We ran r²SCAN on an In atom (bonded to 5 O; 2.60 Å from the defect) at two interstitial H from a split H2 (charge 0; as one H on metal and a hydroxyl; the metals nearest to either H are In at 1.9 Å, In at 2.1 Å, In at 2.6 Å, In at 2.6 Å and In at 3.1 Å) in amorphous In2O3 (remark: such values missed their lab check, which had only other elements; a learned potential made the glass; includes a lasting rearrangement of the glass) and found that its ¹¹⁵In quadrupolar coupling constant C_Q is -324 MHz and its asymmetry parameter η of the electric field gradient tensor is 0.60.
When an In atom (bonded to 6 O; 3.75 Å from the defect) at an O vacancy (charge +2; the missing O was bonded to 4 In; nearest metals In at 2.1 Å, In at 2.3 Å, In at 2.5 Å, In at 2.6 Å and In at 3.3 Å) in indium zinc oxide (amorphous, 2 In per 1 Zn) is calculated with r²SCAN (remark: such values missed their lab check, which had only other elements; a learned potential made the glass), the ¹¹⁵In quadrupolar coupling constant C_Q is -134 MHz and the asymmetry parameter η of the electric field gradient tensor is 0.61.